Calculated properties

bare Co(0001) versus amorphous SiO2 with 4.1 OH per nm², initial uptake of bis(cyclopentadienyl)cobalt after the inhibitor bis(dimethylamino)dimethylsilane (100 Pa; a layer with a one-molecule gap in each cell wherever it stays, which leaves Co(0001) with none), precursor at 10 Pa by transition-state theory on optB88-vdW//r2SCAN+rVV10 (no better than guessing on published processes) (remark: r2SCAN+rVV10 missed its lab check on sticking probabilities; first steps on ideal surfaces, not a film's selectivity; one patch of a glass that a learned potential made; the slab has a lower form; this approach missed its lab check on selectivity; uptake on Co(0001) may be too high; uptake on SiO2 is rough) -> log10 of the uptake rate on Co(0001) over that on SiO2 (150 °C) 9.1, log10 of the uptake rate on Co(0001) over that on SiO2 (250 °C) 8.3, log10 of the uptake rate on Co(0001) over that on SiO2 (350 °C) 7.8